Simulation summary

When the unimolecular decomposition of the free CClBrI cation to Br + CClI⁺ is calculated with ωB97M-V//ωB97X-D3(BJ) (remark: not checked against measurements), the dissociation energy at 0 K is 3.16 eV.
We ran r2SCAN+rVV10 on rescaled rev-vdW-DF2 geometries on niobium incorporated at one Si lattice site 6.1 Å beneath the CoSi₂(111) surface (Si-terminated) (remark: the same calculation in rev-vdW-DF2 missed its lab check on pure metals; the thin clean slab is slightly more stable with its upper planes slid) and found that its substitution energy (Nb taken from solid Nb, Si returned to solid Si) is 0.61 eV.